Computed values

compound	space group	system	theory	remark	quadrupole coupling eQVzz/h of ¹²¹Sb [MHz]	field-gradient asymmetry η	net spin on the atom (in its Voronoi cell) [electrons]	net s spin on the atom (in its PAW sphere) [electrons]	net p spin on the atom (in its PAW sphere) [electrons]	net d spin on the atom (in its PAW sphere) [electrons]
diamond cubic Si	Fd-3m	Sb on Si's site next to a vacancy of Si, charge 0, spin 1/2, about Cs symmetry, nucleus: Sb with 3 Si at 2.57 to 2.59 Å, part of the defect, 3.58 Å from the atom with the most spin	HSE06	the ground state is unsure	197	0.19	0.022	0.009	0.002	0.003